DFT results

wurtzite AlN co-doped with Mg (16.7% of cation sites) and Zr (16.7% of cation sites), (0001)-oriented film at +1% biaxial strain, single Al32Mg8Zr8N48 special quasirandom structure by r2SCAN+rVV10 (remark: this method missed its lab check) -> kt^2 22.6 %
fcc Ir [Fm-3m], migration of the F interstitial, path: the lowest for long-range travel by RPBE (remark: the same calculation in PBEsol missed its lab check) -> activation volume for migration (positive when the barrier increases with pressure) 0.2 Å^3, strain derivative of the migration barrier for biaxial strain in the (111) plane (tensile positive), minimum over orientations -19 meV/%, maximum ∂Em/∂ε_biax over orientations, (111) plane, tensile strain positive 9 meV/%, min. dE_m/dε over orientations (uniaxial stress ∥ [100], tensile ε > 0) -17 meV/%, largest (most positive) strain coefficient of the migration energy among orientations, under uniaxial tension along [100] 30 meV/%